Calculated properties

When RaBa2Se3 (P-3m1) is calculated with HSE, the calculated band gap is 2.89 eV.
We ran HSE on BaSrSc2Se6 (Cm) and found that its calculated band gap is 2.51 eV.
We ran HSEsol on orthorhombic Au2CuPd6Zn3 (No. 65) (under 20 GPa pressure) and found that its calculated band gap is 0.00 eV.
We ran r²SCAN on LaInF6 (Fm-3m) (-1% biaxial strain in the (001) plane) and found that its calculated band gap is 6.95 eV.
When Ag3P11 (Cm) is calculated with r²SCAN, the calculated band gap is 0.96 eV.
When tetragonal Ag2RhZr (No. 139) is calculated with DFT-LDA, the calculated band gap is 0.00 eV.
We ran GGA-PBEsol on monoclinic Ag2Br6PbSn (No. 8) (+2% biaxial strain in (001), no Poisson relaxation) and found that its calculated band gap is 2.24 eV.
When orthorhombic Nb2Pd3 (No. 71) is calculated with HSEsol, the calculated band gap is 0.00 eV.